Mo6CdS8 (space group R-3), Se substituting for S (next to 1 Cd and 3 Mo), 1 in 16 by r2SCAN -> near-Fermi-level density of states (DOS, window half-width ≈ 0.4 eV) 0.542 states/eV per atom
Pd3Nb6S16Br2 (space group P1, #1), middle pair by r2SCAN -> near-Fermi-level density of states (DOS, window half-width ≈ 0.4 eV) 0.214 states/eV per atom
Ag8In2Sn (space group P-1), neutral Sn-on-In antisite, 33-atom cell by OFR2 -> near-Fermi-level density of states (DOS, window half-width ≈ 0.4 eV) 0.291 states/eV per atom
ZrCu5 (space group P6/mmm, #191), hafnium replacing zirconium (HfZr), 1 in 6 by r2SCAN -> near-Fermi-level density of states (DOS, window half-width ≈ 0.4 eV) 0.660 states/eV per atom